We ran GW (G0W0@PBE) on 1T-hafnium disulfide (under biaxial strain of +2% in the (0001) plane, other dimensions fixed) and found that its theoretical energy band gap is 2.1 eV. Experiment gives unstrained HfS2 (P-3m1) a band gap of 1.96 eV.

When cubic K2VAsO6 (space group Fm-3m) (9 GPa) is calculated with PBE+D2, the theoretical energy band gap is 0.7 eV.

We ran TASK on tetragonal Zr2TiSiO8 (space group I-4m2) and found that its theoretical energy band gap is 4.5 eV.

When half-Heusler TiPtGe (space group F-43m) is calculated with HSEsol, the theoretical energy band gap is 1.6 eV.